Computed values

When γ-InSe (R3m) with As on 2% of the Se sites (3.4×10²⁰ cm⁻³) (bulk layered crystal, periodic array of neutral dopants, site beside 3 In (in its layer's lower half, along z), at the undoped r2SCAN+rVV10 lattice, site symmetry 3m) is calculated with r2SCAN on r2SCAN+rVV10 geometries (remark: not checked against measurements; another form is close in energy, and other methods may prefer it), the change in Fermi level penetration into the valence band caused by the spin–orbit interaction (undoped host, rigid-band model, matched hole concentration) is 0.012 eV.

When GaP (F-43m) with Se on 3.12% of the P sites (7.7×10²⁰ cm⁻³) (periodic array of neutral dopants, at the undoped r2SCAN lattice) is calculated with r2SCAN (remark: not checked against measurements), the SOC-induced change in E_F − E_CBM (undoped host, rigid-band approximation, same electron concentration) is 0.000 eV.